First-principles data

crystal  system  method  remark  net Ir atom uptake per ALD cycle at 400 °C [atoms/nm²]
AB-type thermal ALD process for Ir on Ir(111) (A = Ir(C2H4)2(acac), B = CH3OH)  doses: 10 Pa for 2 s then 100 Pa for 10 s, with 5 s purges, acac: acetylacetonate  a mean-field microkinetic model on optB88-vdW//rev-vdW-DF2 (worse than guessing on published processes)  this model missed its lab check; the model has no sink for the precursor's carbon, so any that stays limits growth; unlimited, CVD-like growth from an endless supply of gas, with solid C favoured  2.4